Calculated properties

We ran transition-state theory on HSE06-D3(BJ)//r2SCAN+rVV10 on the reaction O-H* + HfCpCl3 → O-Hf(C5H5)Cl2* + HCl (HfCpCl3 = trichloro(cyclopentadienyl)hafnium) at a full inhibitor layer of aniline (bound by aniline + OH* → C6H6N* + H2O; 4.2 per nm²) on amorphous HfO₂ surface bearing 6.7 OH groups per nm² (surface cell area 1.19 nm², p = 10 Pa) (remark: not checked against measurements; a higher saddle may lie on the way; from a constrained structure, not a true saddle; one patch of a glass that a learned potential made; the products lie above the transition state; with estimated vibrations) and found that its log10 of the surface reaction rate constant relative to the adsorbed state, k in s⁻¹, T = 250 °C is -13.6.

When the reaction [C2H3O2]* + RuCpEt(CO)2 → [C2H3O2]Ru(C5H5)Et(CO)* + CO (RuCpEt(CO)2 = dicarbonyl(cyclopentadienyl)(ethyl)ruthenium) at a full inhibitor layer of acetic acid (bound by AcOH + OH* → C2H3O2* + H2O; 3.4 per nm²), less one molecule per cell, on amorphous SiO₂ surface bearing 4.1 OH groups per nm² (surface cell area 1.45 nm², p = 10 Pa) is calculated with transition-state theory on ωB97M-V//r2SCAN+rVV10 (remark: not checked against measurements; an unconfirmed saddle; one patch of a glass that a learned potential made; the slab has a lower form; with estimated vibrations), the log10 of the surface reaction rate constant relative to the adsorbed state, k in s⁻¹, T = 250 °C is -12.2.